DFT results

Crystal; Case; Functional; Remark; Isotropic hyperfine coupling constant of ¹⁷⁷Hf [MHz]; ¹⁷⁷Hf anisotropic hyperfine parameter b (A∥ = a + 2b) [MHz]
monoclinic HfO2; Na dopant on a Hf site, charge -2, spin 1/2, about C1 symmetry, nucleus: Hf with 7 O at 1.98 to 2.28 Å, 4.68 Å from the atom with the most spin; r2SCAN on HSE06 geometries; "this charge is never the stable one; the isotropic part lacks core polarization"; 2.58; 0.37